Computed values

GGA-PBE gives titanium orthosilicate in No. 3 a lattice constant a of 5.921 Å, a lattice constant b of 5.408 Å and a lattice constant c of 9.377 Å.
GGA-PBE gives a (11-20)-oriented surface of ordered In0.5Al0.5Sb in No. 160 (4.5 Å thick) an ionization potential of 4.98 eV.
GGA-PBE gives a (001)-oriented surface of froodite (Bi2Pd) (5.6 Å thick) a surface energy of 0.40 J/m².
r²SCAN predicts that Te substituting for Sb (site 1 of 5) in In4Al2PSb5 in P3m1 (1 in 15) (remark: doubtful: the moment doesn't fit the electron count, so bands are partly filled on this k-mesh) has a net spin moment of the cell of 0.515 μB and a largest spin moment on one atom of 0.040 μB.